Computed values

1. C5Ta6 [P3_112]: DFT (r2SCAN) density 14.43 g/cm³, energy above competing phases -12 meV/atom, cohesive energy 8.52 eV/atom, states at Fermi level 0.25 per eV per atom
2. gamma-nitrogen (N): r2SCAN+rVV10 density 1.15 g/cm³, energy above competing phases -47 meV/atom, cohesive energy 4.83 eV/atom [measured: N (solid): density 1.03 g/cm³ (solidified gas); N (solid, P63/mmc): cohesive energy 4.94 eV per atom (at 298.15 K or the melting point, not 0 K)]